First-principles data

YSc2GaN in P4/mmm; SevenNet-l3i5 (machine-learned potential); elastic modulus C<sub>44</sub>: 38.90 GPa; ν<sub>VRH</sub>: 0.277; longitudinal sound velocity v<sub>l</sub> (polycrystalline): 5.987 km/s; polycrystalline shear wave velocity: 3.324 km/s; θ<sub>D</sub> from the mean sound velocity: 415.3 K
ordered Mg<sub>0.125</sub>Cd<sub>0.5</sub>Hg<sub>0.375</sub>Se in P3m1; PET-MAD-S 1.6+D3(BJ) (machine-learned potential); elastic modulus C<sub>44</sub>: 12.97 GPa; ν<sub>VRH</sub>: 0.362; longitudinal sound velocity v<sub>l</sub> (polycrystalline): 3.347 km/s; polycrystalline shear wave velocity: 1.557 km/s; θ<sub>D</sub> from the mean sound velocity: 171.1 K
Cs<sub>2</sub>MgPbSe<sub>4</sub> in I-42m; PET-OMAD-S (machine-learned potential); elastic modulus C<sub>44</sub>: 9.36 GPa; ν<sub>VRH</sub>: 0.258; longitudinal sound velocity v<sub>l</sub> (polycrystalline): 2.568 km/s; polycrystalline shear wave velocity: 1.466 km/s; θ<sub>D</sub> from the mean sound velocity: 152.2 K
LiHfIrSn in F-43m; AM05; elastic modulus C<sub>44</sub>: 112.5 GPa; ν<sub>VRH</sub>: 0.275; longitudinal sound velocity v<sub>l</sub> (polycrystalline): 4.624 km/s; polycrystalline shear wave velocity: 2.576 km/s; θ<sub>D</sub> from the mean sound velocity: 337.1 K